At the DFT (r2SCAN) level, SmRu2Ge2(1 0 3) [No. 139] (terminated by Ru over Ge) shows a vertical relaxation of surface ruthenium (negative towards the centre of the slab) of -0.14 Å.

At the DFT (r2SCAN) level, SrSi6N8(1 1 0) [No. 44] (terminated by a half-occupied layer of Sr over N) shows a vertical relaxation of surface strontium (negative towards the centre of the slab) of -0.50 Å.

According to DFT (r2SCAN), the (110) surface of Ru2MnSn [Fm-3m] (ending in Ru2MnSn over Ru2MnSn) has a vertical relaxation of surface ruthenium (negative towards the centre of the slab) of -0.14 Å, a vertical relaxation of surface tin (negative towards the centre of the slab) of 0.19 Å and a vertical relaxation of surface manganese (negative towards the centre of the slab) of -0.04 Å.

At the DFT (r2SCAN) level, BaMg2F6(1 1 2) [No. 123] (terminated by Mg over 2 F) shows a vertical relaxation of surface magnesium (negative towards the centre of the slab) of -1.98 Å.

According to DFT (r2SCAN), A15 Mo3Ir(1 1 0) (terminated by a half-occupied layer of Mo over Mo and Ir) has a vertical relaxation of surface molybdenum (negative towards the centre of the slab) of -0.26 Å.

According to r2SCAN+rVV10, the (0001) surface of Y8C3N [R-3m] (ending in 4 Y over C3N) has a vertical relaxation of surface yttrium (negative towards the centre of the slab) of -0.01 Å.

According to DFT (r2SCAN), the (11-20) surface of Y6MoO12 [R-3] (ending in Y over O) has a vertical relaxation of surface yttrium (negative towards the centre of the slab) of -0.23 Å.

According to DFT (r2SCAN), SrPdIn4(1 1 2) [No. 63] (terminated by In over Pd) has a vertical relaxation of surface indium (negative towards the centre of the slab) of 0.03 Å.

According to DFT (r2SCAN), the (101) surface of CaSc4Rh5 [P4/mmm] (ending in half a plane of CaRh over ScRh) has a vertical relaxation of surface rhodium (negative towards the centre of the slab) of -0.37 Å and a vertical relaxation of surface calcium (negative towards the centre of the slab) of 0.04 Å.

According to DFT (r2SCAN), CuGe2As3(0 1 0) [No. 9] (terminated by CuGeAs2 over Ge2As2) has a vertical relaxation of surface germanium (negative towards the centre of the slab) of -0.49 Å, a vertical relaxation of surface copper (negative towards the centre of the slab) of -0.48 Å and a vertical relaxation of surface arsenic (negative towards the centre of the slab) of 0.09 Å.

At the DFT (r2SCAN) level, Cr3N2(10-10) [No. 167] (terminated by a half-occupied layer of Cr3N2 over Cr3N2) shows a vertical relaxation of surface chromium (negative towards the centre of the slab) of -0.12 Å and a vertical relaxation of surface nitrogen (negative towards the centre of the slab) of -0.06 Å.

At the r2SCAN+rVV10 level, Pb3P2S8(1 1 0) [No. 198] (terminated by S over a half-occupied layer of Pb2S4, S, P, S, Pb, Pb and S) shows a vertical relaxation of surface sulfur (negative towards the centre of the slab) of 0.05 Å.

At the DFT (r2SCAN) level, the (101) surface of CaNi2P2 [I4/mmm] (ending in half a plane of Ca over Ni) shows a vertical relaxation of surface calcium (negative towards the centre of the slab) of -0.14 Å.

At the r2SCAN+rVV10 level, the (100) surface of TlSnPS4 [Pna21] (ending in 2 S over P) shows a vertical relaxation of surface sulfur (negative towards the centre of the slab) of -0.15 Å.

According to DFT (r2SCAN), the (110) surface of Ti4GeSi7 [P-1] (ending in Ge (out of TiGe) over Ti (out of TiGe) and Si) has a vertical relaxation of surface germanium (negative towards the centre of the slab) of 0.07 Å.

At the r2SCAN+U level, Fe2GeO5(0 1 0) [No. 2] (terminated by Fe2O4 over FeGe2O4) shows a vertical relaxation of surface oxygen (negative towards the centre of the slab) of 0.00 Å.

According to DFT (r2SCAN), Mg5CrRh6(0 1 1) [No. 71] (terminated by a half-occupied layer of Mg over Rh, Mg and Rh) has a vertical relaxation of surface magnesium (negative towards the centre of the slab) of -0.05 Å.

At the DFT (r2SCAN) level, Cr3C2(1 0 0) [No. 63] (terminated by Cr3C2 over Cr3C2) shows a vertical relaxation of surface chromium (negative towards the centre of the slab) of -0.05 Å.

According to r2SCAN+rVV10, ordered BaTe0.5Se0.5(21-34) [No. 166] (terminated by Ba2TeSe over Ba2TeSe) has a vertical relaxation of surface barium (negative towards the centre of the slab) of -0.12 Å, a vertical relaxation of surface selenium (negative towards the centre of the slab) of -0.16 Å and a vertical relaxation of surface tellurium (negative towards the centre of the slab) of 0.12 Å.

At the DFT (r2SCAN) level, 2H delafossite YCuO2(10-10) (terminated by CuO2 over 2 Y) shows a vertical relaxation of surface copper (negative towards the centre of the slab) of -0.14 Å and a vertical relaxation of surface oxygen (negative towards the centre of the slab) of -0.12 Å.

At the DFT (r2SCAN) level, Zr6C2O3N(1 3 1) [No. 12] (terminated by Zr6C2O3N over Zr6C2O3N) shows a vertical relaxation of surface oxygen (negative towards the centre of the slab) of 0.01 Å, a vertical relaxation of surface carbon (negative towards the centre of the slab) of 0.13 Å and a vertical relaxation of surface nitrogen (negative towards the centre of the slab) of 0.07 Å.

At the DFT (r2SCAN) level, double perovskite NaBa2OsO6(1 0 0) (terminated by a half-occupied layer of Ba over O) shows a vertical relaxation of surface barium (negative towards the centre of the slab) of -0.46 Å.

At the DFT (r2SCAN) level, DyCr2Si2(1 0 1) [No. 139] (terminated by a half-occupied layer of Dy over Cr) shows a vertical relaxation of surface dysprosium (negative towards the centre of the slab) of -0.30 Å.

According to DFT (r2SCAN), ordered Ta0.375Nb0.625(1 1 0) [No. 123] (terminated by Ta3Nb5 over Ta3Nb5) has a vertical relaxation of surface tantalum (negative towards the centre of the slab) of -0.18 Å and a vertical relaxation of surface niobium (negative towards the centre of the slab) of -0.07 Å.